individual Al atom on a free-standing 1H-WS₂ monolayer in which O occupies one S site of the upper S plane (relaxed adsorption geometry, approach from above, periodic sheet of 81 atoms) was studied in r²SCAN+rVV10 (remark: the spin state depends on the k-mesh), where its E_HOMO vs. vacuum level on the side with the atom equals -4.02 eV and its lowest unoccupied level relative to vacuum on the atom side equals -3.94 eV.

single Fe adatom on a free-standing pristine 1H-MoTe₂ monolayer (adatom binding site, substrate supercell of 63 atoms) was studied in HSE06+rVV10 on r²SCAN+rVV10 geometries, where its E_HOMO vs. vacuum level on the side with the atom equals -4.18 eV and its lowest unoccupied level relative to vacuum on the atom side equals -3.60 eV.

single Na atom on freestanding monolayer h-BN with a tetravacancy (one B and its three nearest neighbours missing) (adatom binding site, substrate supercell of 68 atoms) was studied in r²SCAN+rVV10, where its E_HOMO vs. vacuum level on the side with the atom equals -2.47 eV and its lowest unoccupied level relative to vacuum on the atom side equals -2.07 eV.

Within HSE06+rVV10 on r²SCAN+rVV10 geometries, one vanadium atom on free-standing monolayer 1H-WSe₂ with one tungsten vacancy (relaxed adsorption geometry, approach from above, periodic sheet of 80 atoms) is found to have an E_HOMO vs. vacuum level on the side with the atom of -5.03 eV and a lowest unoccupied level relative to vacuum on the atom side of -4.32 eV.

Within HSE06+rVV10 on r²SCAN+rVV10 geometries, one zirconium atom on free-standing monolayer 1H-MoS₂ with one molybdenum vacancy (adatom binding site, substrate supercell of 80 atoms) is found to have an E_HOMO vs. vacuum level on the side with the atom of -6.31 eV and a lowest unoccupied level relative to vacuum on the atom side of -5.67 eV.

h-BN monolayer, free-standing, with a 21.8° tilt grain boundary of 5- and 7-membered rings with like-atom N-N bonds, and one Mn atom (relaxed adsorption geometry, approach from above, periodic sheet of 96 atoms) was studied in HSE06+rVV10 on r²SCAN+rVV10 geometries (remark: the cell has a second, opposite boundary), where its E_HOMO vs. vacuum level on the side with the atom equals -4.59 eV and its lowest unoccupied level relative to vacuum on the atom side equals -1.89 eV.

single Cs atom on freestanding pristine monolayer 1T-HfS₂ (adatom binding site, substrate supercell of 48 atoms) was studied in r²SCAN+rVV10 (remark: the spin state depends on the k-mesh), where its E_HOMO vs. vacuum level on the side with the atom equals -3.70 eV and its lowest unoccupied level relative to vacuum on the atom side equals -3.63 eV.

one Ru atom on free-standing monolayer 1H-WSe2 with a vacancy of one W and three of its Se neighbours (cut from the upper face) (where it lands from above, in a periodic sheet of 77 atoms) was studied in r²SCAN+rVV10, where its E_HOMO vs. vacuum level on the side with the atom equals -5.18 eV and its lowest unoccupied level relative to vacuum on the atom side equals -4.72 eV.